Simulation summary

| compound | symmetry | observed | method | remark | result |
|---|---|---|---|---|---|
| orthorhombic molybdenum(VI) oxide | - | - | r2SCAN+rVV10 | the highest polar mode's | TO phonon at Γ 1049 cm⁻¹ |
| B1 manganese(II) oxide | - | zone-centre TO phonon 270 cm⁻¹ (reflectance) | vdW-DF3-opt2 | the mean of the levels into which its lower symmetry splits it | TO phonon at Γ 151 cm⁻¹ |
| trimanganese tetraoxide | I41/amd, No. 141 | - | revPBE | the highest polar mode's | TO phonon at Γ 544 cm⁻¹ |
| Mg3Al2Si3O12 | Ia-3d | - | r2SCANh | the highest polar mode's | TO phonon at Γ 990 cm⁻¹ |
| rock-salt sodium fluoride | - | zone-centre TO phonon 239 cm⁻¹ (rock-salt, neutron scattering) | PBE+D3 | - | TO phonon at Γ 250 cm⁻¹ |
| CaF2 | Fm-3m | zone-centre TO phonon 266 cm⁻¹ (fluorite, F1u mode, infrared) | MS2 | - | TO phonon at Γ 254 cm⁻¹ |
| rock-salt KCl | Fm-3m | zone-centre TO phonon 143 cm⁻¹ (300 K, absorption spectra) | revPBE | - | TO phonon at Γ 106 cm⁻¹ |
| diamond cubic silicon | Fd-3m, No. 227 | zone-centre TO phonon 520 cm⁻¹ (diamond, degenerate with LO, Raman), zone-centre LO phonon 518 cm⁻¹ (300 K) | PBEsol | - | TO phonon at Γ 509 cm⁻¹; LO phonon at Γ 509 cm⁻¹ |